## KAgF6 (space group R-3m), pressure: 3 GPa
LDA results
lowest optical-branch frequency at the BZ center (negative for an imaginary mode): -76.63 cm^-1
average high-frequency dielectric constant: 3.693
n_∞ (orientational average): 1.922